First-principles data

stibnite S$_3$Sb$_2$; r²SCAN+rVV10; static dielectric constant 67.8; vs experiment: static permittivity = 15 (stibnite, in the basal plane, 298 K, at 1 kHz)